## In3B3As2Sb4 (P3m1, #156)
DFT-PBEsol results
ΔHf: 0.28 eV per atom